DFT-PBEsol run on Pd₃Ni (C2/c) finished: shortest distance between two atoms = 2.619 Å
DFT-PBE run on CrMnB₈ (C2/m) finished: shortest distance between two atoms = 1.724 Å
DFT-PBEsol run on CoNiGeSi (P2₁) finished: shortest distance between two atoms = 2.339 Å
DFT-PBE run on AuIn₂Sn₂ (C2/m) finished: shortest distance between two atoms = 2.972 Å
DFT-PBEsol run on BaAg₂HfO₄ (C2/m) finished: shortest distance between two atoms = 2.021 Å
DFT (LDA) run on ordered Zr₀.₅Ti₀.₅Ge₀.₅Si₁.₅ (C2) finished: shortest distance between two atoms = 2.572 Å
DFT-PBEsol run on Mn₃As₂ (C2/m) finished: shortest distance between two atoms = 2.403 Å
DFT-PBEsol run on TiNbGe₂Si₂ (C2) finished: shortest distance between two atoms = 2.555 Å
DFT-PBE run on trigonal Te (P3121), (0001) surface, 9.9 Å film (remark: doubtful) finished: shortest distance between two atoms = 2.754 Å
DFT-PBE run on HfTiMo2C4 (C2/m) finished: shortest distance between two atoms = 2.121 Å
DFT-PBE run on thortveitite-type manganese pyrovanadate finished: shortest distance between two atoms = 1.735 Å
DFT-r2SCAN run on Cd₅HgS₆ (Cm) finished: shortest distance between two atoms = 2.546 Å
DFT-r2SCAN run on TaVO5 (P21/m) finished: shortest distance between two atoms = 1.599 Å
DFT-PBE run on CuInSSe (Cc) finished: shortest distance between two atoms = 2.305 Å
DFT-PBEsol run on Na₂CeYSe₄ (C2/m) finished: shortest distance between two atoms = 2.857 Å
DFT-PBE run on ordered Zr₀.₅Ti₀.₅O₂ (C2/m) finished: shortest distance between two atoms = 1.877 Å